DFT results

At the PET-MAD-S 1.6 (machine-learned potential) level, Bi2O2S (No. 58) (uniaxially strained by +1% along [001], zero transverse strain) (remark: without LO-TO splitting) shows a highest phonon wavenumber at q = 0 (without LO–TO splitting) of 533 cm-1.